Computed values

At the rev-vdW-DF2//r2SCAN+rVV10 level, the reaction SiHCl2* → SiCl2* + H* (decomposition of an adsorbed fragment; the group's H moves to a surface Ge atom that is two bonds from its site, and its Si atom bonds to a surface Ge atom that is three or more bonds from its site) at the two atoms of one dimer (Ge-SiHCl2 and Ge-H) on otherwise bare Si(001)-2×1 with a single-atomic-layer Ge termination (2.36 nm² cell) (remark: r2SCAN+rVV10 missed its lab check on barriers; a bare dimer is flat rather than buckled in some state; a lower path may exist; a spin crossing wasn't calculated; its electronic state is in doubt) shows an activation energy of 1.55 eV and a ΔE‡_rev (referenced to an intermediate) of 0.42 eV.